First-principles data

According to transition-state theory on PBEsol with r²SCAN+rVV10's prefactor, a single Ta atom adsorbed on W(100) (remark: the same calculation in r2SCAN+rVV10 missed its lab check on barriers) has a rate per path of hopping in the easiest direction (25 °C) of 2.1e-18 s⁻¹, a rate per path of hopping in the easiest direction (100 °C) of 2.4e-12 s⁻¹, a rate per path of hopping in the easiest direction (250 °C) of 1.9e-05 s⁻¹ and a rate per path of hopping in the easiest direction (400 °C) of 0.13 s⁻¹.

According to transition-state theory on PBEsol with r²SCAN+rVV10's prefactor, a single Hf atom adsorbed on Cu(110) (remark: the same calculation in r2SCAN+rVV10 missed its lab check on barriers; the adatom is metastable, as it's lower once it enters or rearranges the surface; the adatom is partly embedded, or the surface buckles under it; the prefactor is assumed, and may be tenfold off) has a rate per path of hopping in the easiest direction (25 °C) of 1.5e+09 s⁻¹, a rate per path of hopping in the easiest direction (100 °C) of 6.8e+09 s⁻¹, a rate per path of hopping in the easiest direction (250 °C) of 3.7e+10 s⁻¹ and a rate per path of hopping in the easiest direction (400 °C) of 9.4e+10 s⁻¹.

According to transition-state theory on PBEsol with r²SCAN+rVV10's prefactor, a single Co atom adsorbed on Zn(0001) (remark: the same calculation in r2SCAN+rVV10 missed its lab check on barriers; the adatom is metastable, as it's lower once it enters or rearranges the surface; functionals disagree on its spin) has a rate per path of hopping in the easiest direction (25 °C) of 5.7e+08 s⁻¹, a rate per path of hopping in the easiest direction (100 °C) of 3.2e+09 s⁻¹, a rate per path of hopping in the easiest direction (250 °C) of 2.3e+10 s⁻¹ and a rate per path of hopping in the easiest direction (400 °C) of 7e+10 s⁻¹.

According to transition-state theory on PBEsol with r²SCAN+rVV10's prefactor, one Cu atom adsorbed on the Au(111) slab with an applied equibiaxial tensile strain of 1.5% (remark: not checked against measurements; only a scale, as the barrier is under 3 kT) has a rate per path of hopping in the easiest direction (250 °C) of 1.6e+11 s⁻¹ and a rate per path of hopping in the easiest direction (400 °C) of 3e+11 s⁻¹.

According to transition-state theory on PBEsol with r²SCAN+rVV10's prefactor, a single Pt adatom on Al(100) (remark: the same calculation in r2SCAN+rVV10 missed its lab check on barriers; the adatom is partly embedded, or the surface buckles under it) has a rate per path of hopping in the easiest direction (25 °C) of 1.5e-27 s⁻¹, a rate per path of hopping in the easiest direction (100 °C) of 1.3e-19 s⁻¹, a rate per path of hopping in the easiest direction (250 °C) of 1.3e-10 s⁻¹ and a rate per path of hopping in the easiest direction (400 °C) of 1.4e-05 s⁻¹.

According to transition-state theory on r²SCAN+rVV10, a single Zn atom adsorbed on Ir(100) (remark: this method missed its lab check on barriers) has a rate per path of hopping in the easiest direction (25 °C) of 0.60 s⁻¹, a rate per path of hopping in the easiest direction (100 °C) of 230 s⁻¹, a rate per path of hopping in the easiest direction (250 °C) of 200000 s⁻¹ and a rate per path of hopping in the easiest direction (400 °C) of 8.7e+06 s⁻¹.

According to transition-state theory on r²SCAN+rVV10 with PBEsol's prefactor, a single Ni adatom on Rh(110) (remark: this method missed its lab check on barriers; the slab's magnetism may be an artefact) has a rate per path of hopping in the easiest direction (25 °C) of 97000 s⁻¹, a rate per path of hopping in the easiest direction (100 °C) of 2.9e+06 s⁻¹, a rate per path of hopping in the easiest direction (250 °C) of 1.4e+08 s⁻¹ and a rate per path of hopping in the easiest direction (400 °C) of 1.2e+09 s⁻¹.

According to transition-state theory on PBEsol, a single Ge atom adsorbed on Mo(100) (remark: the same calculation in r2SCAN+rVV10 missed its lab check on barriers) has a rate per path of hopping in the easiest direction (25 °C) of 1.2e-17 s⁻¹, a rate per path of hopping in the easiest direction (100 °C) of 1.1e-11 s⁻¹, a rate per path of hopping in the easiest direction (250 °C) of 6.7e-05 s⁻¹ and a rate per path of hopping in the easiest direction (400 °C) of 0.39 s⁻¹.

According to transition-state theory on r²SCAN+rVV10, an isolated V adatom on H-terminated 4H-SiC(0001) (one H per topmost Si) (remark: this method missed its lab check on barriers) has a rate per path of hopping in the easiest direction (25 °C) of 2.2e+10 s⁻¹, a rate per path of hopping in the easiest direction (100 °C) of 6.9e+10 s⁻¹ and a rate per path of hopping in the easiest direction (250 °C) of 2.5e+11 s⁻¹.

According to transition-state theory on RPBE with r²SCAN+rVV10's prefactor, one Mo atom adsorbed on the Ag(111) slab with an applied equibiaxial tensile strain of 1.5% (remark: not checked against measurements; only a scale, as the barrier is under 3 kT) has a rate per path of hopping in the easiest direction (25 °C) of 4e+11 s⁻¹, a rate per path of hopping in the easiest direction (100 °C) of 5e+11 s⁻¹, a rate per path of hopping in the easiest direction (250 °C) of 6.4e+11 s⁻¹ and a rate per path of hopping in the easiest direction (400 °C) of 7.3e+11 s⁻¹.

At the transition-state theory on PBEsol with r²SCAN+rVV10's prefactor level, a single Zr adatom on bare α-quartz SiO2(0001), closed by siloxane bridges (remark: the same calculation in r2SCAN+rVV10 missed its lab check on barriers) shows a rate per path of hopping in the easiest direction (25 °C) of 2.4e+09 s⁻¹, a rate per path of hopping in the easiest direction (100 °C) of 1e+10 s⁻¹, a rate per path of hopping in the easiest direction (250 °C) of 5.4e+10 s⁻¹ and a rate per path of hopping in the easiest direction (400 °C) of 1.3e+11 s⁻¹.

At the transition-state theory on r²SCAN+rVV10 with PBEsol's prefactor level, a single Ru adatom on one layer of pseudomorphic Ti on Ta(110) (remark: not checked against measurements; the added element's arrangement is assumed) shows a rate per path of hopping in the easiest direction (25 °C) of 2100 s⁻¹, a rate per path of hopping in the easiest direction (100 °C) of 120000 s⁻¹, a rate per path of hopping in the easiest direction (250 °C) of 1.3e+07 s⁻¹ and a rate per path of hopping in the easiest direction (400 °C) of 1.7e+08 s⁻¹.